Simulation summary

the reaction Ru(PhEt)* + O* → Ru(cyclo[C(CHCH3)CHCHCHCHCH])* + OH* on Ru(10-11) (PhEt: ethylbenzene) was studied in rev-vdW-DF2 (remark: this method puts whole depositions too far uphill), where its reaction energy at infinite separation of the adsorbed species equals -0.25 eV.
Within rev-vdW-DF2, the elementary step CH$_{3}$CH* + O* → CH$_{2}$CH* + OH* on Mo(111) (remark: not checked against measurements) is found to have a reaction energy at infinite separation of the adsorbed species of 0.19 eV.